## host Al-O bond close to the interface of an amorphous Al2O3 film on amorphous InGaZn4O7, 1.3 Å into the amorphous Al2O3 from interface 2, total charge 0, reaction: among the atoms of Al-O + HF, a step that breaks Ga-O, In-O, Zn-F, Zn-O, O-Al, O-H, Al-O and Al-O and forms In-O, Zn-O, O-Al, O-H, O-Al, Al-O, Al-F and Al-F
HISS + transition-state theory with a kT/h prefactor results
remark: one path at one site in one model; a more direct path may be much lower; more than one step, with one saddle converged; not checked against measurements
log10 of the zero-point-corrected forward rate per second (at 125 °C): -8.9
log10 of the zero-point-corrected forward rate per second (at 400 °C): 0.3
log10 of the zero-point-corrected reverse rate per second (at 125 °C): -1.4
log10 of the zero-point-corrected reverse rate per second (at 400 °C): 4.7

## beta-gallium(III) oxide (#12), nickel-on-gallium substitution, 6-coordinate Ga site, mean Ga–O bond length 2.00 Å, spin-only moments 0 μB (charge +1) and 1 μB (charge 0)
HISS results
remark: such values missed their lab check
vertical emission energy if radiative (electron capture at charge +1): 2.99 eV
vertical photoionization energy (electron release from charge 0): 5.28 eV

## beta-Si3N4 (P63/m), Ti on Si's site next to a vacancy of N, charge -3, spin 1, on the N site with 3 Si at a mean 1.74 Å, about Cs symmetry, nucleus: Si with 3 N at 1.79 to 1.84 Å and 1 Ti at 2.48 Å, 2.48 Å from the atom with the most spin, mean of 2 alike
HSE06 results
remark: the ground state is unsure; the isotropic part lacks core polarization
isotropic ²⁹Si hyperfine coupling a: 63.8 MHz
axial ²⁹Si hyperfine coupling b (A∥ = a + 2b): -2.41 MHz

## an antiparallel bilayer of boron phosphide on MoS2 in AbA Cb stacking, sites lettered from the bottom, anions in capitals, strained to a common lattice
optB86b-vdW results
remark: not checked against measurements
valence band maximum relative to the vacuum above: -5.292 eV
conduction band minimum relative to the vacuum above: -4.377 eV

## vacant O site near the boundary between non-crystalline Al2O3 and non-crystalline SiO2, 1.2 Å from interface 1 on the amorphous Al2O3 side
TASK results
remark: one site in one model; a metastable level in HSE06; the same calculation in HSE06 missed its lab check
transition level above valence band of amorphous Al2O3 (+1/0): 2.91 eV

## α-titanium, migration of the boron interstitial, path: the lowest for long-range travel within one plane
RPBE results
remark: the same calculation in PBEsol missed its lab check
lowest principal value of the saddle's elastic dipole less the ground state's orientation average (positive if it expands the crystal): -11.6 eV
middle principal value of the saddle's elastic dipole less the ground state's orientation average (positive if it expands the crystal): 3.7 eV
highest principal value of the saddle's elastic dipole less the ground state's orientation average (positive if it expands the crystal): 5.4 eV

## bromine transfer from adsorbed SiHBr2 to the Si-terminated (10-11) surface of hexagonal MoSi2 to form adsorbed SiHBr
rev-vdW-DF2 results
remark: this method missed its lab check; the surface itself rearranges; an earlier saddle may be higher
activation barrier from the adsorbed reactant: 0.05 eV

## alpha-Al2O3 (R-3c), C on O's site, charge 0, spin 1, about C2 symmetry, nucleus: O with 4 Al at 1.86 to 1.98 Å, 2.74 Å from the atom with the most spin, mean of 2 alike
PBEsol on HSE06 geometries results
isotropic ¹⁷O hyperfine coupling a: -11.1 MHz
axial ¹⁷O hyperfine coupling b (A∥ = a + 2b): -3.46 MHz
quadrupole coupling eQVzz/h of ¹⁷O: 2.10 MHz
net spin on the atom (in its Voronoi cell): 0.045 electrons

## wurtzite AlN (P63mc), Co on Al's site, neutral, 4 unpaired electrons
r²SCAN results
distance from Co to N (the 3 nearest N): 1.94 Å
stretching force constant between Co and N (the 3 nearest N): 7.1 eV/Å²
distance from Co to N (the 4th nearest N): 1.97 Å
stretching force constant between Co and N (the 4th nearest N): 5.6 eV/Å²

## gaseous CuC8H17N2, the monomer of Cu2(iPr-amd)2, from the crystal with space group C2/c, 4 formula units per primitive cell
rev-vdW-DF2 results
dipole moment: 0.64 D
lowest harmonic wavenumber: 37 cm-1

## slab of hexagonal wurtzite GaN(0001) in contact on both sides with the Zr-terminated surface of short-circuited ZrB2(0001) electrodes, 8-cation-layer film, ZrB2 electrodes (AlB2 structure) strained to the film's lattice, monodomain, sharp interfaces
r²SCAN+rVV10 results
remark: not checked against measurements
lower principal strain of the electrode to fit the film (positive if tensile): 0.5 %
higher principal strain of the electrode to fit the film (positive if tensile): 0.5 %

## gaseous C6H6, name: benzene
PBE0-D3(BJ)//ωB97X-D3(BJ) results
vertical ionization energy: 9.27 eV
adiabatic ionization energy: 9.06 eV

## aqueous ligand exchange [Ga(H2O)6]³⁺ + C4H5NO4²⁻ → [Ga(C4H5NO4)(H2O)3]⁺ + 3 H2O, ligand, in any protonation state: L-aspartate
ωB97M-V/SMD//B3LYP-D4 with 12 explicit outer waters plus a DLPNO-CCSD(T) correction found without them results
remark: the same calculation in ωB97M-V/SMD missed its lab check; the method's mean absolute error on like measurements is 2.3 log units
log10 of the binding constant at 25 °C: 18.3

## diamond cubic Si (Fd-3m), interstitial Ag, charge +1, no free-carrier scattering
HSE06 (partly with r²SCAN force constants) + T-matrix and Boltzmann transport results
remark: the same calculation in r2SCAN missed its lab check on dopants that give free carriers
lattice thermal conductivity at 300 K (1e17 defects/cm³): 172 W/(m K)
lattice thermal conductivity at 300 K (1e18 defects/cm³): 163 W/(m K)
lattice thermal conductivity at 300 K (1e19 defects/cm³): 132 W/(m K)
lattice thermal conductivity at 300 K (1e20 defects/cm³): 66.5 W/(m K)

## reaction AlH2(Me-amd)* → AlH(Me-amd)* + H* on Al/Sc-terminated Al3Sc(111), Me-amd: N,N'-dimethylacetamidinate
harmonic transition-state theory on rev-vdW-DF2 results
remark: this method missed its lab check on barriers; no saddle, as the path falls straight to the products
log10 of the backward rate constant in s⁻¹ (300 °C, per site at unit coverages): 4.2
log10 of the reaction probability per collision from the gas (300 °C): 0.0

## CH2CH(CH2)O* dissociation to CH2CHCH2* + O* at the (111) surface of iridium
r²SCAN+rVV10//rev-vdW-DF2 results
remark: not checked against measurements
reaction energy (each species adsorbed separately): -0.48 eV